r2SCAN gives CaO3 [Aea2] a density of 3.03 g/cm³, an energy above competing phases of 89 meV/atom and a cohesive energy of 4.19 eV/atom.
r2SCAN gives Cs2PdH6 [Fm-3m, #225] a magnetic moment of 0.00 μB/atom.